Calculated properties

We ran HSE06 on Lu incorporated on the Hf sublattice complexed with Ti incorporated on the Hf sublattice in monoclinic HfO2 (charge +1, spin 1, about C1 symmetry, nucleus: Lu with 7 O at 2.14 to 2.30 Å, part of the defect, 3.88 Å from the atom with the most spin) and found that its net spin on the atom (in its Voronoi cell) is -0.004 electrons, its net s spin on the atom (in its PAW sphere) is -0.001 electrons, its net p spin on the atom (in its PAW sphere) is -0.002 electrons, its net d spin on the atom (in its PAW sphere) is -0.008 electrons and its net f spin on the atom (in its PAW sphere) is 0.004 electrons.
We ran PBEsol on cleavage along a (0001) plane decorated with F interstitials in hexagonal Co [No. 194] (fluorine sheet concentration 4.78/nm², equivalent to 1 in every 4 primitive planar cells, neutral supercell, split at an interlayer distance of 1.98 Å) and found that its largest atomic magnetic moment (at a rigid opening of 2.2 Å) is 1.81 μB and its largest atomic magnetic moment (rigidly separated, far apart) is 1.81 μB.
We ran ωB97M-V/SMD//B3LYP-D4 on the second transition state in the aqueous cleavage of the Si-Si bond of SiF3-SiH3 (a cluster model of silicon) by water (helped by H3PO4) (3 further explicit waters, etchant at 1 mol/L, associative path; at this point: Si-Si breaks and 2 H transfers) and found that its Si-Si Wiberg bond order (bond to the leaving group) is 0.21, its intrinsic atomic orbital charge on the central Si is 2.03 e and its intrinsic atomic orbital charge on the leaving Si is -0.18 e.
When the aqueous cleavage of the Si-O bond of Si(CH3)(OH)2-OSiH3 (a cluster model of a low-k organosilicate) by water (helped by F⁻) (3 extra explicit H2O, [etchant] = 1 M, associative pathway) is calculated with r2SCAN-D4/SMD//B3LYP-D4 (remark: this method missed its lab check; the change with temperature is unreliable), the log10 of the Eyring rate per bond in s⁻¹ (80 °C, 1 mol/L of etchant) is -0.5.